DFT results

MoW3Te8, sheet / HSE (remark: doubtful: it includes the strain energy of another functional's geometry) / energy of mixing from MoTe2 and WTe2 as such sheets: -1.055 meV/atom
ordered Mo0.75W0.25Te2, nanosheet / HSE (remark: doubtful: it includes the strain energy of another functional's geometry) / energy of mixing from MoTe2 and WTe2 as such sheets: -1.073 meV/atom
Mo2WTe6, nanosheet / HSE (remark: doubtful: it includes the strain energy of another functional's geometry) / energy of mixing from MoTe2 and WTe2 as such sheets: -1.322 meV/atom